Task: estimate the r²SCAN result for Ti6Ta3Pb4C6Sb2 (space group C2/m).
Answer: bulk modulus 65 GPa

Q: What does GGA-PBEsol give for Mg3In2Si3O12 (space group Pnma)?
A: The bulk modulus is 109 GPa.